Q: What does DFT-r2SCAN give for a B interstitial (B$_{i}$) in Y$_{4}$ZnSi$_{3}$ (Pmm2)?
A: The binding energy of one added B atom is -1.20 eV, the volume that one added B atom takes up is 4.1 Å³ and the change of the cell's net moment with one B atom added is -0.33 μB.

Q: What does DFT-r2SCAN give for a B interstitial (B$_{i}$) in YZr$_{5}$N$_{4}$ (C2/m)?
A: The binding energy of one added B atom is 1.94 eV, the volume that one added B atom takes up is 5.0 Å³ and the change of the cell's net moment with one B atom added is 0.00 μB.

Q: What does DFT-r2SCAN give for a B interstitial (B$_{i}$) in Mn$_{4}$Ni$_{15}$Ga (P4/mmm)?
A: The binding energy of one added B atom is 0.44 eV, the volume that one added B atom takes up is 8.2 Å³ and the change of the cell's net moment with one B atom added is -0.82 μB.

Task: estimate the r2SCAN+rVV10 result for a B interstitial (B$_{i}$) in CuGeAsTe (R3m) (remark: with the framework broken).
Answer: binding energy of one added B atom -1.67 eV

Q: What does DFT-r2SCAN give for a B interstitial (B$_{i}$) in CoNiSi$_{4}$ (P4/mmm)?
A: The binding energy of one added B atom is -3.40 eV, the volume that one added B atom takes up is 7.1 Å³ and the change of the cell's net moment with one B atom added is 0.59 μB.

Task: estimate the DFT-r2SCAN result for interstitial B in Sn2GeSi (I-42d) (remark: may include the filling of a band).
Answer: binding energy of one added B atom -3.38 eV

Q: What does DFT-r2SCAN give for interstitial B in PbZr2O2 (I4/mmm)?
A: The binding energy of one added B atom is -0.70 eV, the volume that one added B atom takes up is 14.6 Å³ and the change of the cell's net moment with one B atom added is 0.56 μB.

Q: What does DFT-r2SCAN give for interstitial B in Hf3Ir (I-42m)?
A: The binding energy of one added B atom is 0.05 eV, the volume that one added B atom takes up is 10.9 Å³ and the change of the cell's net moment with one B atom added is -1.13 μB.

Task: estimate the DFT-r2SCAN result for a B interstitial (B$_{i}$) in Ti$_{5}$TaC$_{5}$ (C2/m).
Answer: binding energy of one added B atom 0.96 eV, volume that one added B atom takes up 2.9 Å³ and change of the cell's net moment with one B atom added 0.00 μB

Q: What does DFT-r2SCAN give for a B interstitial (B$_{i}$) in Cu$_{7}$Ag (Fm$\bar{3}$m) (remark: sensitive to the k-mesh)?
A: The binding energy of one added B atom is -1.23 eV.

Q: What does DFT-r2SCAN give for a B interstitial (B$_{i}$) in Zr$_{3}$GaC (Cmcm)?
A: The binding energy of one added B atom is -0.48 eV, the volume that one added B atom takes up is 8.6 Å³ and the change of the cell's net moment with one B atom added is 0.00 μB.

Q: What does DFT-r2SCAN give for a B interstitial (B$_{i}$) in Nb$_{3}$AlC (Cmcm)?
A: The binding energy of one added B atom is -0.79 eV, the volume that one added B atom takes up is 9.0 Å³ and the change of the cell's net moment with one B atom added is 0.00 μB.